Calculated properties

[r2SCAN] LaRh2O5 in Pnma: average Bader charge of La = 2.18 e, average Bader charge of Rh = 1.48 e, average Bader charge of O = -1.03 e
[r2SCAN] BaPd5Ge3 in Cmcm: ε_2^inter(3 eV) = 9.8, ε_2^inter(5 eV) = 5.9
[r2SCAN] La2ZrFe9 in R-3m: normalized volume derivative of the magnetic moment, (V/M)(dM/dV) = 0.76, bulk modulus under hydrostatic loading = 105 GPa
[r2SCAN] La2Pt3AgGa4 in P-4m2: atomic volume = 19.9 Å³/atom